compound, system, functional, remark, result
substitutional N at the O site in a-InGaZnO with In:Ga:Zn = 5:1:3, "at an O site originally bonded to In at 2.07 Å, Zn at 2.15 Å, In at 2.23 Å, In at 2.34 Å", r²SCAN, "a learned potential made the glass; not checked against measurements, and a related check on crystals missed; a single hole may be bound too weakly; one site in one model; may include the glass's own relaxation; in a larger cell the conduction band may take its electrons", effective two-electron correlation energy (U_eff) 0.70 eV
one N atom replacing one O atom in a-InGaZnO4 at a reduced density of 5.24 g/cm³, mean over sites, HSE06, "a learned potential made the glass; not checked against measurements, and a related check on crystals missed; a single hole may be bound too weakly", effective two-electron correlation energy (U_eff) 0.48 eV
O vacancy near the interface in HfO2/SiO2/Si(001), "2.6 Å into the amorphous SiO2 from interface 4, the lower (001) face of Si against SiO2, at a site bonded to 2 Si", HISS, one site in one model; includes a wider rearrangement of the stack; not converged with the cell's size; the same calculation in HSE06 missed its lab check, defect effective U parameter centered on charge state +1 -0.54 eV
interstitial molecular O2 in amorphous indium zinc oxide (In:Zn = 1:3), "at a site beside a void where it rests at charge 0 as a triplet O2 molecule, with O bonded to no metal, and O bonded to Zn at 2.27 Å", HSE06, "a learned potential made the glass; not checked against measurements, and a related check on crystals missed; one site in one model; includes a lasting rearrangement of the glass", effective two-electron correlation energy (U_eff) 0.75 eV
O-vacancy defect near the SiO2–4H-SiC(11-20) interface, "4.7 Å into the amorphous SiO2 from interface 2, at a site bonded to 2 Si", TASK, one site in one model; not converged with the cell's size; the same calculation in HSE06 missed its lab check, defect effective U parameter centered on charge state +1 -1.95 eV
substitutional N on the O site in amorphous In-Ga-O (In:Ga = 1:1), "at an O site originally bonded to Ga at 1.82 Å, Ga at 2.01 Å, In at 2.16 Å, In at 2.20 Å", DD-PBE0, "a learned potential made the glass; not checked against measurements, and a related check on crystals missed; a single hole may be bound too weakly; one site in one model; includes a lasting rearrangement of the glass", effective two-electron correlation energy (U_eff) -1.07 eV
oxygen interstitial (O_i) in amorphous In-Zn oxide with In:Zn = 1:1, "at a site where it rests at charge 0 as a peroxide ion, with O bonded to Zn at 1.99 Å, Zn at 2.16 Å, In at 2.21 Å, and O bonded to Zn at 2.12 Å, Zn at 2.19 Å, In at 2.30 Å", DD-PBE0, "a learned potential made the glass; not checked against measurements, and a related check on crystals missed; a single hole may be bound too weakly; one site in one model", effective two-electron correlation energy (U_eff) -0.62 eV
oxygen interstitial (O_i) in amorphous Ga-Zn oxide with Ga:Zn = 2:1, "at a site where it rests at charge 0 as a peroxide ion, with O bonded to Ga at 1.89 Å, Zn at 2.22 Å, and O bonded to Ga at 1.86 Å, Zn at 2.05 Å", HISS, "a learned potential made the glass; not checked against measurements, and a related check on crystals missed; a single hole may be bound too weakly; one site in one model", effective two-electron correlation energy (U_eff) -0.84 eV
interstitial O2 molecule in 2:1:3 amorphous In-Ga-Zn oxide (ratio In:Ga:Zn), "at a site beside a void where it rests at charge 0 as a triplet O2 molecule, with O bonded to Zn at 2.32 Å, and O bonded to Zn at 2.35 Å", HSE06 (relaxed in HSE06), "a learned potential made the glass; not checked against measurements, and a related check on crystals missed; one site in one model; includes a lasting rearrangement of the glass", effective two-electron correlation energy (U_eff) 0.01 eV
Ga vacancy near the interface of Al2O3 on GaN(0001), "1.6 Å into the GaN from interface 2, the N face, (000-1), of GaN against Al2O3, at a site bonded to 4 N", HSE06, one site in one model; this method missed its lab check, defect effective U parameter centered on charge state -1 0.62 eV
interstitial molecular O2 in amorphous indium gallium oxide (In:Ga = 1:5), "at a site beside a void where it rests at charge 0 as a triplet O2 molecule, with O bonded to no metal, and O bonded to no metal", DD-PBE0, "a learned potential made the glass; not checked against measurements, and a related check on crystals missed; one site in one model; includes a lasting rearrangement of the glass", effective two-electron correlation energy (U_eff) 0.34 eV
O_i in a-In-Ga-Zn-O (In:Ga:Zn = 2:3:1), "at a site where it rests at charge 0 as a peroxide ion, with O bonded to Ga at 1.93 Å, In at 2.18 Å, In at 2.41 Å, and O bonded to Ga at 2.04 Å, Ga at 2.25 Å", DD-PBE0, "a learned potential made the glass; not checked against measurements, and a related check on crystals missed; a single hole may be bound too weakly; one site in one model", effective two-electron correlation energy (U_eff) -0.54 eV